## Pd$_4$Au$_3$Al (space group I4/mmm), (100)-oriented surface, 10.2-Å-thick slab
BEEF-vdW results
remark: doubtful: it includes the strain energy of another functional's geometry
E$_{surf}$: 1.16 J/m^2